DFT results

Compound & Symmetry & Case & Functional & Result \\
\hline
W4S7Te & P3m1 & +3% uniaxial strain along [11-20], other dimensions held & PBE+D3(BJ) & mean distance to the nearest neighbour 2.434 Å; shortest distance from W to its first shell of neighbours 2.398 Å; longest distance from W to its first shell of neighbours 2.715 Å \\
Zr$_2$Sn$_2$SSe$_7$ & #8 & biaxially strained by -4.5% in the (100) plane, cell otherwise fixed & PBE+D3(BJ) & mean distance to the nearest neighbour 2.632 Å; shortest distance from S to its first shell of neighbours 2.490 Å; longest distance from S to its first shell of neighbours 2.684 Å \\
PbSiCSn & #25 & at the lattice parameters of GeSiCSn & DFT (PBEsol) & mean distance to the nearest neighbour 2.092 Å; mean distance from the Pb site to its 4 nearest neighbours 2.653 Å \\
MoN & P63/mmc & +1.6% uniaxial strain along [0001], other dimensions held & DFT (PBEsol) & mean distance to the nearest neighbour 2.160 Å; shortest distance from Mo to its first shell of neighbours 2.143 Å; longest distance from Mo to its first shell of neighbours 2.211 Å \\